[r2SCAN+SOC] tetragonal Ca-Pt-Au compound Ca₂PtAu in #123: electronic DOS in a window of about ±0.4 eV centered on the Fermi energy = 0.436 states/eV per atom